Calculated properties

When SnSi2O6 (space group C222) is calculated with r²SCAN, the heat of formation is -2.5 eV per atom.
When As3Se2S (space group P-3m1) is calculated with LDA, the heat of formation is 0.0 eV per atom.
We ran PBEsol on ZnPbS2 (space group P3m1) and found that its heat of formation is -0.5 eV per atom.
When Nb8CN7 (space group C2/m) is calculated with PBEsol, the heat of formation is -1.3 eV per atom.
When Co3Tb2Ge5 (space group C2/c) is calculated with PBE, the heat of formation is -0.6 eV per atom.
When GaScN2 (space group P3m1) is calculated with PET-OMAD-S (machine-learned potential), the heat of formation is -1.1 eV per atom.
When AlNiY (space group P-62m) is calculated with LDA (remark: doubtful: it includes the strain energy of another functional's geometry), the heat of formation is -0.6 eV per atom.
In experiments on In2Te5 (phase not stated), the formation enthalpy is -175.3 kJ/mol (298.15 K). When In2Te5 (space group I4/m) is calculated with PBE, the heat of formation is -0.2 eV per atom.
When Al2Ga2Sb3As (space group R3m) is calculated with SCAN (remark: doubtful: it includes the strain energy of another functional's geometry), the heat of formation is -0.2 eV per atom.
We ran PET-MAD-S 1.6 (machine-learned potential) on AuLi (space group R-3m) and found that its heat of formation is -0.4 eV per atom.
When FeMn2CSn (space group P4/mmm) is calculated with LDA (remark: doubtful: it includes the strain energy of another functional's geometry), the heat of formation is -0.1 eV per atom.
When Cu2PbBaO4 (space group Amm2) is calculated with MACE-MPA-0 (machine-learned potential), the heat of formation is -1.3 eV per atom.
We ran rSCAN on antifluorite Rh2P and found that its heat of formation is -0.8 eV per atom.
We ran r²SCAN on CdCaF4 (space group Cmmm) (remark: doubtful: it includes the strain energy of another functional's geometry) and found that its heat of formation is -3.3 eV per atom.
We ran PBEsol on Cs2GeF6 (space group Fm-3m) and found that its heat of formation is -2.8 eV per atom.
We ran PBE on AlZnPdSc (space group F-43m) and found that its heat of formation is -0.7 eV per atom.
When ReVS2Se2 (space group P3m1) is calculated with PBE+D3(BJ), the heat of formation is -0.6 eV per atom.
When Pb2SSe (space group R-3m) is calculated with PBE, the heat of formation is -0.6 eV per atom.
When Zr5C2N3 (space group R-3m) is calculated with PBEsol, the heat of formation is -1.6 eV per atom.
In experiments on InP (F-43m), the formation enthalpy is -22.3 kcal/mol (298 K). When InP (space group P4/nmm) is calculated with PBE+D3(BJ), the heat of formation is 0.1 eV per atom.
When ZrHfO4 (space group Pc) is calculated with PBE (remark: doubtful: it includes the strain energy of another functional's geometry), the heat of formation is -3.6 eV per atom.
When Hg3S2Se (space group C2) is calculated with r2SCAN+D4 (remark: doubtful: it includes the strain energy of another functional's geometry), the heat of formation is -0.2 eV per atom.
When Sn2GeSi5 (space group Cm) is calculated with PET-OMat-S (machine-learned potential), the heat of formation is 0.1 eV per atom.
We ran rev-vdW-DF2 on MoNb3S7Se (space group P3m1) (remark: doubtful: it includes the strain energy of another functional's geometry) and found that its heat of formation is -1.1 eV per atom.
We ran r²SCAN on AlAg2Co (space group P3m1) (spins ferromagnetic) (remark: doubtful: it includes the strain energy of another functional's geometry) and found that its heat of formation is 0.1 eV per atom.
We ran r²SCAN on Zr2SrBaO6 (space group Pmm2) (remark: doubtful: it includes the strain energy of another functional's geometry) and found that its heat of formation is -3.6 eV per atom.
When VTaO5 (space group P2/m) is calculated with MS2, the heat of formation is -2.5 eV per atom.
When RbBC7 (space group Amm2) is calculated with PET-OMAD-S (machine-learned potential), the heat of formation is -0.1 eV per atom.
We ran MS2 on Al5GaN6 (space group P4/mmm) (remark: doubtful: it includes the strain energy of another functional's geometry) and found that its heat of formation is -1.1 eV per atom.
We ran LAK on Nb2ZrHf2N5 (space group Immm) (remark: doubtful: it includes the strain energy of another functional's geometry) and found that its heat of formation is -1.5 eV per atom.
We ran rev-vdW-DF2 on Ga2NP (space group P-6m2) and found that its heat of formation is 0.3 eV per atom.
When In4SeS3 (space group P3m1) is calculated with PBE+D3(BJ), the heat of formation is -0.6 eV per atom.